Ba2HfS5Zn in Cmc21 by r2SCAN+rVV10 → vibrational free energy (50 K) 32 meV/atom, vibrational free energy (100 K) 28 meV/atom, vibrational free energy (200 K) 8 meV/atom, vibrational free energy (298 K) -22 meV/atom, vibrational free energy (600 K) -157 meV/atom, vibrational free energy (1000 K) -396 meV/atom
FeLa2O7Sb in Imma by r2SCAN+U → vibrational free energy (50 K) 60 meV/atom, vibrational free energy (100 K) 58 meV/atom, vibrational free energy (200 K) 48 meV/atom, vibrational free energy (298 K) 31 meV/atom, vibrational free energy (600 K) -61 meV/atom, vibrational free energy (1000 K) -240 meV/atom
Sr5Ta4O15 in P-3c1 by r2SCAN → vibrational free energy (50 K) 60 meV/atom, vibrational free energy (100 K) 58 meV/atom, vibrational free energy (200 K) 46 meV/atom, vibrational free energy (298 K) 27 meV/atom, vibrational free energy (600 K) -71 meV/atom, vibrational free energy (1000 K) -256 meV/atom
O12Sc6Te in R-3 by r2SCAN → vibrational free energy (50 K) 72 meV/atom, vibrational free energy (100 K) 71 meV/atom, vibrational free energy (200 K) 65 meV/atom, vibrational free energy (298 K) 51 meV/atom, vibrational free energy (600 K) -24 meV/atom, vibrational free energy (1000 K) -180 meV/atom
CoSnO3 (cobalt metastannate) in R-3 by r2SCAN+U → vibrational free energy (50 K) 65 meV/atom, vibrational free energy (100 K) 64 meV/atom, vibrational free energy (200 K) 56 meV/atom, vibrational free energy (298 K) 40 meV/atom, vibrational free energy (600 K) -45 meV/atom, vibrational free energy (1000 K) -213 meV/atom
AlGaMgO4 in P4122 by r2SCAN → vibrational free energy (50 K) 82 meV/atom, vibrational free energy (100 K) 82 meV/atom, vibrational free energy (200 K) 78 meV/atom, vibrational free energy (298 K) 67 meV/atom, vibrational free energy (600 K) 3 meV/atom, vibrational free energy (1000 K) -136 meV/atom
defect chalcopyrite cadmium gallium sulfide in I-4 by r2SCAN → vibrational free energy (50 K) 39 meV/atom, vibrational free energy (100 K) 36 meV/atom, vibrational free energy (200 K) 19 meV/atom, vibrational free energy (298 K) -8 meV/atom, vibrational free energy (600 K) -130 meV/atom, vibrational free energy (1000 K) -352 meV/atom
BTe in R-3m by r2SCAN+rVV10 → vibrational free energy (50 K) 65 meV/atom, vibrational free energy (100 K) 62 meV/atom, vibrational free energy (200 K) 50 meV/atom, vibrational free energy (298 K) 30 meV/atom, vibrational free energy (600 K) -68 meV/atom, vibrational free energy (1000 K) -254 meV/atom
LaRhSi2 in Cmcm by r2SCAN → vibrational free energy (50 K) 35 meV/atom, vibrational free energy (100 K) 32 meV/atom, vibrational free energy (200 K) 14 meV/atom, vibrational free energy (298 K) -13 meV/atom, vibrational free energy (600 K) -140 meV/atom, vibrational free energy (1000 K) -367 meV/atom
InAsO4 (indium orthoarsenate) in I41/amd by r2SCAN → vibrational free energy (50 K) 72 meV/atom, vibrational free energy (100 K) 71 meV/atom, vibrational free energy (200 K) 61 meV/atom, vibrational free energy (298 K) 44 meV/atom, vibrational free energy (600 K) -43 meV/atom, vibrational free energy (1000 K) -212 meV/atom
CoGeLa2O6 in P21/c by r2SCAN+U → vibrational free energy (50 K) 59 meV/atom, vibrational free energy (100 K) 57 meV/atom, vibrational free energy (200 K) 47 meV/atom, vibrational free energy (298 K) 29 meV/atom, vibrational free energy (600 K) -65 meV/atom, vibrational free energy (1000 K) -245 meV/atom
F6O9Si2TiY4 in Cmcm by r2SCAN → vibrational free energy (50 K) 71 meV/atom, vibrational free energy (100 K) 69 meV/atom, vibrational free energy (200 K) 61 meV/atom, vibrational free energy (298 K) 46 meV/atom, vibrational free energy (600 K) -38 meV/atom, vibrational free energy (1000 K) -202 meV/atom